Calculated properties

rhombohedral Ca₃La₈N₉H₂ (0001) (R3m) by r²SCAN+rVV10 => surface energy σ 0.6 J/m^2
monoclinic Cu₂SiSe₃ (Cc) by r²SCAN+rVV10 => ΔE vs. competing phases 30 meV per atom, atomisation energy per atom 3.86 eV per atom
PtSi51 (P1), (010) surface by r²SCAN => surface energy σ 1.6 J/m^2
cubic SrNi₄In (F4̄3m) by GGA-PBE => E_f -0.1 eV per atom
orthorhombic MgGaAlO₄ (Imma) by r²SCAN => net magnetization 0.0 Bohr magnetons per atom
rhombohedral NaAc₄AsTe₄ (R3̄m) by r²SCAN => crystal density 6.91 g/cc, ΔE vs. competing phases 8 meV per atom, atomisation energy per atom 4.47 eV per atom, density of states at the Fermi level 0.33 per eV per atom
monoclinic ZrSeS (P2/m) by r²SCAN+rVV10 => crystal density 3.47 g/cc, ΔE vs. competing phases 69 meV per atom, atomisation energy per atom 5.53 eV per atom
cubic zinc hexafluorostannate (ZnSnF₆) (Pn3̄) by r²SCAN => net magnetization 0.0 Bohr magnetons per atom
cubic Ni₃Ga₃Ge₄ (Im3̄m), compare: mixture by BEEF-vdW against the same mixture => BEEF-vdW energy relative to the mixture of competing phases 80 meV per atom
TmNiGe3 (Cmmm), (111) surface, no spin by r²SCAN => WF 4.1 eV
Ca2CuNiN2 (P42/mnm), (001) surface, another cut by r²SCAN => surface energy σ 1.7 J/m^2
trigonal Cs₂TeF₆ (P31c) by HSE06 => calculated E_g 5.9 eV
Heusler Co₂FeGe (110) by PET-MAD, on a structure that it relaxed and DFT didn't => H adsorption energy from a machine-learned potential (structure relaxed with the same potential) -0.89 eV, S adsorption energy from a machine-learned potential (structure relaxed with the same potential) -2.80 eV, MLIP adsorption energy difference (H minus S) at MLIP-optimized geometries 1.91 eV
orthorhombic TlHgAsS₃ (Cmce) by HSE06 => calculated E_g 2.1 eV
orthorhombic CaBiO₂Br (Cmcm) by r²SCAN => crystal density 6.04 g/cc, atomisation energy per atom 4.39 eV per atom
Si: the Si(001) surface with 1 As, 1 Si and 2 H added, structure 7cc00d by PBEsol => net change in energy since the start -0.12 eV
ThTeF2 (Pmmn) by HSE06 => calculated min. direct gap 2.15 eV
YAuTl (F-43m) by r²SCAN => crystal density 10.41 g/cc, atomisation energy per atom 3.82 eV per atom, density of states at the Fermi level 1.224 per eV per atom
orthorhombic RbCu₅S₃ (Pmma) by r²SCAN => crystal density 5.11 g/cc, ΔE vs. competing phases 18 meV per atom, atomisation energy per atom 3.69 eV per atom
orthorhombic HgBrCl (Pmmn) by HSE06+D3 => net magnetization 0.0 Bohr magnetons per atom
P-doped CdTe (10^18.3 cm⁻³) grown at 1000 °C with an anion share of 0.2 by r²SCAN (remark: in holes, at the solubility limit) => log₁₀(doping limit/cm⁻³) 19.91
orthorhombic NdNiSi₂ (131) (Cmcm) by RPBE => RPBE adsorption energy of H -0.14 eV, RPBE adsorption energy of N -0.57 eV, DFT-RPBE ΔΔE_ads(H − N) 0.43 eV
orthorhombic Sb₂TeS₂ (Pnma) by r²SCAN+rVV10 => volume 28 Å^3/atom
rhombohedral LuYAl₂O₆ (R3) by r²SCAN => volume 10 Å^3/atom